- wurtzite GaN [P63mc], vacancy of N next to interstitial H, charge 0, Cs symmetry, atom: the defect's H, with 2 Ga as neighbours: r2SCAN Ga–H–Ga valence angle 172 degrees